First-principles data

| compound | space group | system | functional | bulk modulus [GPa] | experiment |
|---|---|---|---|---|---|
| intermetallic TiAl₂Ru₃ | P4/mmm | - | PET-OMAD-S (machine-learned potential) | 204 | - |
| hexagonal niobium diboride | - | - | PET-OMAD-S (machine-learned potential) | 253 | - |
| marcasite-type FeSe2 | Pnnm | - | PBEsol | 139 | bulk modulus 121.6 GPa (marcasite type (ferroselite), single crystal, 298 K, second-order Birch-Murnaghan fit to 46 GPa, X-ray diffraction under pressure) |
| AlB₂N₂P | I4̄m2 | biaxially strained by -2.4% in the (001) plane | PBEsol | 245 | - |